* SrCaPCl (space group P4/mmm, tetragonal): rSCAN hole eff. mass (directional harmonic avg.) 0.213 mₑ